1. electron-impact ion-pair formation from gas-phase Ge(SiH3) giving Ge⁺ + SiH3⁻: ωB97M-V//ωB97X-D3(BJ) (remark: not checked against measurements) thermochemical onset at 0 K 8.57 eV
2. gas-phase dissociative electron attachment e⁻ + MoCl5(OMe2) → MoCl4(OMe2)⁻ + Cl: B2GP-PLYP-D3(BJ)//ωB97X-D3(BJ) (remark: not checked against measurements) thermochemical onset at 0 K -0.59 eV
3. gas-phase dissociative electron attachment e⁻ + MoEtCl → MoCl + C2H5⁻: PBE0-D3(BJ)//ωB97X-D3(BJ) (remark: not checked against measurements) thermochemical onset at 0 K 2.84 eV
4. gas-phase dissociative ionization e⁻ + SnCl(NMe2) → SnCl⁺ + NMe2 + 2 e⁻: ωB97M-V//ωB97X-D3(BJ) (remark: not checked against measurements) thermochemical onset at 0 K 9.88 eV
5. gas-phase electron–BCl2(OSiH3) collision process yielding the BCl(OSiH3)⁺ fragment ion, a neutral Cl atom and 2 free electrons: r²SCAN-D4//ωB97X-D3(BJ) (remark: not checked against measurements) thermochemical onset at 0 K 11.58 eV
6. gas-phase negative ion formation via e⁻ + AuCl3 → AuCl2 + Cl⁻: CCSD(T)//ωB97X-D3(BJ) (remark: not checked against measurements) thermochemical onset at 0 K -2.21 eV
7. gas-phase dissociative electron attachment e⁻ + MgCl(SMe) → MgCl + SMe⁻: ωB97M-V//ωB97X-D3(BJ) (remark: not checked against measurements) thermochemical onset at 0 K 1.42 eV
8. CrO⁻ + O dissociation channel of electron attachment to an isolated CrO2 molecule: r²SCAN-D4//ωB97X-D3(BJ) (remark: not checked against measurements; a ground state's spin is unsure) thermochemical onset at 0 K 4.19 eV
9. MoCl⁻ + F dissociation channel of electron attachment to an isolated MoFCl molecule: CCSD(T)//ωB97X-D3(BJ) (remark: not checked against measurements; a ground state's spin is unsure) thermochemical onset at 0 K 3.87 eV
10. ZrCl3⁻ + H dissociation channel of electron attachment to an isolated ZrHCl3 molecule: B2GP-PLYP-D3(BJ)//ωB97X-D3(BJ) (remark: not checked against measurements; a ground state's spin is unsure; spin-contaminated) thermochemical onset at 0 K 1.56 eV
11. CHF2O⁻ + CF3 channel of dissociative attachment to CF3OCHF2 in the gas phase, parent molecule: difluoromethyl trifluoromethyl ether: B2GP-PLYP-D3(BJ)//ωB97X-D3(BJ) (remark: not checked against measurements) thermochemical onset at 0 K 0.61 eV
12. gas-phase EI fragmentation pathway RuF3(NH2) + e⁻ → RuF2(NH2) + F⁺ + 2e⁻: ωB97M-V//ωB97X-D3(BJ) (remark: not checked against measurements; a ground state's spin is unsure) thermochemical onset at 0 K 20.76 eV
13. gas-phase dissociative ionization e⁻ + EtCOMe → CH3CH2CO⁺ + CH3 + 2 e⁻, parent molecule: 2-butanone: B2GP-PLYP-D3(BJ)//ωB97X-D3(BJ) (remark: this method's mean absolute error is over its lab check's limit) thermochemical onset at 0 K 10.18 eV
14. gas-phase dissociative ionization e⁻ + WO(OMe)2 → WO(OMe) + OCH3⁺ (rearranged) + 2 e⁻: B2GP-PLYP-D3(BJ)//ωB97X-D3(BJ) (remark: not checked against measurements) thermochemical onset at 0 K 12.27 eV
15. gas-phase dissociative electron attachment e⁻ + SeCl(OMe) → SeCl⁻ + OCH3: B2GP-PLYP-D3(BJ)//ωB97X-D3(BJ) (remark: not checked against measurements) thermochemical onset at 0 K -0.06 eV
16. the gas-phase dissociative ionization e⁻ + MnBr3 → MnBr2 + Br⁺ + 2 e⁻: PBE0-D3(BJ)//ωB97X-D3(BJ) (remark: not checked against measurements) thermochemical onset at 0 K 13.01 eV
17. gas-phase dissociative ionization e⁻ + AlMe2(dmae) → AlMe(dmae)⁺ + CH3 + 2 e⁻, dmae: 2-dimethylaminoethoxo: PBE0-D3(BJ)//ωB97X-D3(BJ) (remark: not checked against measurements) thermochemical onset at 0 K 8.49 eV
18. gas-phase electron–TaFCl3 collision process yielding the TaFCl2⁺ fragment ion, a neutral Cl atom and 2 free electrons: r²SCAN-D4//ωB97X-D3(BJ) (remark: not checked against measurements) thermochemical onset at 0 K 12.05 eV
19. gas-phase dissociative electron attachment e⁻ + CF2=CFCH=CH2 → CF2CFCHCH + H⁻, parent molecule: 1,1,2-trifluoro-1,3-butadiene: r²SCAN-D4//ωB97X-D3(BJ) (remark: not checked against measurements) thermochemical onset at 0 K 3.92 eV
20. the gas-phase ion-pair formation e⁻ + Al(vinyl)Cl → AlCl⁻ + C2H3⁺ + e⁻: B2GP-PLYP-D3(BJ)//ωB97X-D3(BJ) (remark: not checked against measurements) thermochemical onset at 0 K 10.32 eV
21. polar dissociation of an isolated InHCl2 molecule to InCl2⁺ and H⁻ by electron impact: B2GP-PLYP-D3(BJ)//ωB97X-D3(BJ) (remark: not checked against measurements) thermochemical onset at 0 K 10.36 eV
22. gas-phase dissociative ionization e⁻ + Si(NH2)(OMe)3 → Si(NH2)(OMe)2 + OCH3⁺ (rearranged) + 2 e⁻: r²SCAN-D4//ωB97X-D3(BJ) (remark: not checked against measurements) thermochemical onset at 0 K 12.36 eV
23. dissociative ionization of gaseous SnCl3(OH) to SnCl3⁺ + OH + 2e⁻ by electron impact: ωB97M-V//ωB97X-D3(BJ) (remark: not checked against measurements) thermochemical onset at 0 K 12.27 eV
24. gas-phase EI fragmentation pathway Al(SiH3)Cl2 + e⁻ → Al(SiH3)Cl + Cl⁺ + 2e⁻: ωB97M-V//ωB97X-D3(BJ) (remark: not checked against measurements) thermochemical onset at 0 K 18.02 eV
25. gas-phase dissociative ionization e⁻ + Rh(MeCp)(C4H6) → Rh(C4H6) + MeCp⁺ + 2 e⁻, ligand: butadiene: PBE0-D3(BJ)//ωB97X-D3(BJ) (remark: not checked against measurements; a ground state's spin is unsure) thermochemical onset at 0 K 12.19 eV
26. gas-phase PH3⁺ formation via e⁻ + Mo(CO)5(PH3) → Mo(CO)5 + PH3⁺ + 2e⁻: B2GP-PLYP-D3(BJ)//ωB97X-D3(BJ) (remark: not checked against measurements) thermochemical onset at 0 K 11.31 eV
27. dissociative electron attachment to gas-phase AlCl3(OH2) giving AlCl2(OH2)⁻ (a weakly bound complex of fragments) + Cl: ωB97M-V//ωB97X-D3(BJ) (remark: not checked against measurements) thermochemical onset at 0 K 3.26 eV
28. polar dissociation of an isolated GaHF2 molecule to GaF2⁺ and H⁻ by electron impact: ωB97M-V//ωB97X-D3(BJ) (remark: not checked against measurements) thermochemical onset at 0 K 11.87 eV
29. Ni(CO)⁻ formation from gaseous Ni(C2H4)(CO) by electron-induced dipolar dissociation with loss of C2H4⁺: B2GP-PLYP-D3(BJ)//ωB97X-D3(BJ) (remark: not checked against measurements) thermochemical onset at 0 K 11.38 eV
30. BiF⁻ + F dissociation channel of electron attachment to an isolated BiF2 molecule: ωB97M-V//ωB97X-D3(BJ) (remark: not checked against measurements) thermochemical onset at 0 K 2.34 eV
31. CF3⁻ + CN channel of dissociative attachment to CF3CN in the gas phase, parent molecule: trifluoroacetonitrile: ωB97M-V//ωB97X-D3(BJ) (remark: not checked against measurements) thermochemical onset at 0 K 3.27 eV
32. gas-phase dissociative electron attachment e⁻ + ZnMe(SMe) → ZnMe + SMe⁻: PBE0-D3(BJ)//ωB97X-D3(BJ) (remark: not checked against measurements) thermochemical onset at 0 K 1.61 eV